Task: estimate the r²SCAN result for RuCoY₂ (110) (Fm3̄m).
Answer: vacuum work function 3.46 eV